Calculated properties

crystal; space group; case; theory; remark; result; lab value
rock-salt magnesium oxide; -; (001)-plane biaxial strain: +1%; GGA-PBE; -; "hole effective mass (harmonic mean over directions) 0.848 m₀; strain energy E_s 1.694 meV per atom; mean in-plane stress (negative in compression) 2.792 GPa"; -
Ga₃AlN₄; Pm; [010]–[001] shear strain: +4.5%; DFT-LDA; -; hole effective mass (harmonic mean over directions) 0.531 m₀; -
InHF₂; P4/mmm; (001)-plane biaxial strain: -2.4%; GGA-PBE; -; hole effective mass (harmonic mean over directions) 0.582 m₀; -
Sr2ZrTiO6; Amm2; started as Amm2; GGA-PBE; doubtful; hole effective mass (harmonic mean over directions) 1.431 m₀; -
KBiO2; R-3m; at 5 GPa; GGA-PBEsol; doubtful; hole effective mass (harmonic mean over directions) 2.061 m₀; -
Mg₄TeSSe₂; Pm; -; GGA-PBEsol; -; hole effective mass (harmonic mean over directions) 0.505 m₀; -
Li₈SiGeO₈; Amm2; -; PBE+D3(BJ); doubtful; hole effective mass (harmonic mean over directions) 2.894 m₀; -
Mg₄TeSe₃; P4̄3m; -; GLLB-SC; -; hole effective mass (harmonic mean over directions) 0.585 m₀; -
PbZn₅S₃Se₃; P3m1; -; GGA-PBE; -; hole effective mass (harmonic mean over directions) 0.476 m₀; -
InAlO₃; R3c; -; GGA-PBEsol; -; hole effective mass (harmonic mean over directions) 2.679 m₀; -
Sn3Si5; P-43m; -; GGA-PBE; -; hole effective mass (harmonic mean over directions) 0.153 m₀; -
Mo₂SSe₂Te; P3m1; (0001)-plane biaxial strain: +0.75%; DFT-LDA; doubtful: the gap is so narrow that the bands may be inverted; hole effective mass (harmonic mean over directions) 0.928 m₀; -
BaMgTe2O7; Ama2; +3% uniaxial strain along [100], other dimensions held; LAK; doubtful; hole effective mass (harmonic mean over directions) 2.152 m₀; -
Sr₂TlAsI₂; P6̄m2; -; GGA-PBE; doubtful: the gap is so narrow that the bands may be inverted; hole effective mass (harmonic mean over directions) 0.786 m₀; -
Sn3Zn5Se7Te; Pm; -; rev-vdW-DF2; -; hole effective mass (harmonic mean over directions) 0.769 m₀; -
ScGaAl2N4; P3m1; -; WC; -; hole effective mass (harmonic mean over directions) 0.694 m₀; -
BiIn₃O₆; R3; -; GGA-PBE; -; hole effective mass (harmonic mean over directions) 2.465 m₀; -
BaSrZr2O6; P4/mmm; +3.6% biaxial strain in the (001) plane, other dimensions held; GGA-PBEsol; doubtful; hole effective mass (harmonic mean over directions) 1.314 m₀; -
Zr₂SSe₃; P3m1; -; r2SCAN+rVV10; -; hole effective mass (harmonic mean over directions) 0.273 m₀; -
demicheleite-(Br) (bismuth sulfobromide); -; +3.6% uniaxial deformation along [010]; PBE+D3(BJ); doubtful; hole effective mass (harmonic mean over directions) 1.344 m₀; -
GeSiO4; P63; -; SCAN; -; hole effective mass (harmonic mean over directions) 2.117 m₀; -
NaZnCO₃F; P6̄m2; -; r2SCAN meta-GGA; doubtful; hole effective mass (harmonic mean over directions) 2.486 m₀; -
wurtzite-derived zinc silicon nitride; -; under 10 GPa pressure; DFT-LDA; doubtful; hole effective mass (harmonic mean over directions) 1.105 m₀; -
Ba₂ZrTiO₆; P4/mmm; -; DFT-LDA; doubtful; hole effective mass (harmonic mean over directions) 1.192 m₀; -
In₂GaAlO₆; Cm; -3% [010] uniaxial strain, lateral dimensions fixed; GGA-PBE; -; hole effective mass (harmonic mean over directions) 2.548 m₀; -
CsYSn₂O₆; P4/mmm; -; GGA-PBE; -; hole effective mass (harmonic mean over directions) 1.753 m₀; -
t-selenium; -; (0001)-plane biaxial strain: +1.6%; DFT-LDA; -; "hole effective mass (harmonic mean over directions) 0.194 m₀; strain energy E_s 1.662 meV per atom; mean in-plane stress (negative in compression) 0.692 GPa"; unstrained Se (trigonal, P3121): hole mass = 1.4 m_e (density-of-states)
Al₄SbAs₃; P3m1; -; GGA-PBEsol; -; "hole effective mass (harmonic mean over directions) 0.263 m₀; isotropic shear modulus μ (Hill approximation) 34.66 GPa; Hill Young's modulus E_H 88.55 GPa; C11 117.0 GPa; C12 45.31 GPa"; -
MoCrO₆; Amm2; (001)-plane biaxial strain: -0.75%; GGA-PBEsol; -; "hole effective mass (harmonic mean over directions) 1.488 m₀; strain energy E_s 0.982 meV per atom; mean in-plane stress (negative in compression) -1.377 GPa"; -
MgScGaO₄; R3m; -; BLYP; doubtful; hole effective mass (harmonic mean over directions) 1.484 m₀; -
Na₆BiSbO₈; P2; -; GGA-PBE; doubtful; hole effective mass (harmonic mean over directions) 3.692 m₀; -
PbTi2SnO6; R32; -; r2SCAN meta-GGA; -; hole effective mass (harmonic mean over directions) 0.512 m₀; -